Simulation summary

[MACE-MPA-0+D3(BJ) (machine-learned potential)] LiIrS2 in P-3m1: lowest optical phonon at the zone centre (negative if imaginary) = 207.9 cm⁻¹
[PET-OMat-S (machine-learned potential)] rhombohedral Hg2Zn5Se7 in R3m, #160: lowest optical phonon at the zone centre (negative if imaginary) = 19.71 cm⁻¹
[PBEsol] monoclinic Au9CuAg2 in C2/m, #12: lowest optical phonon at the zone centre (negative if imaginary) = 49.01 cm⁻¹
[PET-OMAD-S+D3(BJ) (machine-learned potential)] monoclinic YLiBr4 in P2/m, #10: lowest optical phonon at the zone centre (negative if imaginary) = 51.74 cm⁻¹
[PET-OMAD-S (machine-learned potential)] rhombohedral AlBN2 in R3m, #160: lowest optical phonon at the zone centre (negative if imaginary) = 301.1 cm⁻¹
[PET-OMat-S (machine-learned potential)] trigonal Mg2SnS3 in P3m1, #156: lowest optical phonon at the zone centre (negative if imaginary) = 19.59 cm⁻¹
[HSE06] trigonal Hf4Si2CN in P-3m1, #164: lowest optical phonon at the zone centre (negative if imaginary) = 67.05 cm⁻¹
[PET-OMat-S (machine-learned potential)] hexagonal Mn3CeB2 in P6/mmm, #191: lowest optical phonon at the zone centre (negative if imaginary) = 121.0 cm⁻¹
[PET-OMat-S (machine-learned potential)] orthorhombic Ir5Si3 in Cmmm, #65: lowest optical phonon at the zone centre (negative if imaginary) = -105.3 cm⁻¹
[MACE-MPA-0 (machine-learned potential)] Pb2ZnOsO6 in I4/m: lowest optical phonon at the zone centre (negative if imaginary) = -93.23 cm⁻¹
[PET-OMAD-S (machine-learned potential)] Sc4PAsSb2 in P2/m: lowest optical phonon at the zone centre (negative if imaginary) = 84.37 cm⁻¹
[r2SCAN] rhombohedral ZnCdSeTe in R3m, #160: lowest optical phonon at the zone centre (negative if imaginary) = 36.51 cm⁻¹
[PBEsol] tetragonal SnRh2Np2 in P4/mbm, #127: lowest optical phonon at the zone centre (negative if imaginary) = 53.92 cm⁻¹
[PET-OMat-S (machine-learned potential)] orthorhombic Bi2NiCs2 in Cmcm, #63: lowest optical phonon at the zone centre (negative if imaginary) = 21.65 cm⁻¹
[SevenNet-l3i5 (machine-learned potential)] hexagonal PtZr6Se2 in P-62m, #189: lowest optical phonon at the zone centre (negative if imaginary) = 65.07 cm⁻¹
[PET-OMAD-S (machine-learned potential)] orthorhombic Pb4SSe2Te in F222, #22: lowest optical phonon at the zone centre (negative if imaginary) = -49.78 cm⁻¹